Formula	Space group	Case	Functional	avg. screening shift (S 2p3/2) [eV]
SSe<sub>2</sub>Zr	P2<sub>1</sub>/m	element: S	r2SCAN meta-GGA	0.39